First-principles data

| crystal | system | functional | remark | result |
|---|---|---|---|---|
| substrate-free ultrathin HfO2 film (polar orthorhombic Pmn21 parent phase, (011) orientation, 5 cation layers) | indexed on a 3.4 × 5.1 × 3.8 Å cell, with 2 H2O taken up on each face per 43 Å² cell, faces named by its polarization as cut | r2SCAN+rVV10 | not checked against measurements; the film left that phase as it relaxed, and what it became depends on the search | slab energy in excess of the bulk crystal and free H2O at 0 K, divided by the total area of both surfaces 0.050 J m⁻²; ΔE vs. bulk m-phase (P21/c) and free H2O at 0 K 123.5 meV per cation |
| isolated slab with 3 metal-atom layers built from bulk ferroelectric Pca21 Hf0.5Zr0.5O2 in the (111) orientation | polar axis along c, alternating Hf and Zr planes, 4 H2O adsorbed per 45 Å² surface cell on each side | one-shot HSE06 on r2SCAN+rVV10 orbitals and geometries | not checked against measurements; includes the effect of the field from its faces' net charge | slab energy in excess of the bulk crystal and free H2O at 0 K, divided by the total area of both surfaces -0.153 J m⁻²; ΔE vs. bulk m-phase (P21/c) and free H2O at 0 K -6.0 meV per cation |
| slab model of the orthorhombic Pbcn ZrO2 (010) surface (free-standing, 2 cation layers) | bare slab, Miller indices for a 5.0 × 5.6 × 5.2 Å cell | r2SCAN+rVV10 | not checked against measurements; the Pbcn crystal isn't quite a minimum; the film left that phase as it relaxed, and what it became depends on the search | slab energy in excess of the bulk crystal divided by the total area of both surfaces 1.430 J m⁻²; E_rel (reference: bulk monoclinic P21/c) 1305.6 meV per cation; vacuum-level difference ΔE_vac between the two sides (absolute value) 0.00 eV |